First-principles data

Within TASK, the Ga_Al substitutional defect near the Al₂O₃/GaN(0001) interface (3.1 Å into the amorphous Al2O3 from interface 2, the N face, (000-1), of GaN against Al2O3, at a site bonded to 4 O) (remark: one site in one model; shallow levels aren't counted) is found to have a stable charge state q for E_F anywhere in the GaN band gap of 0.00 e.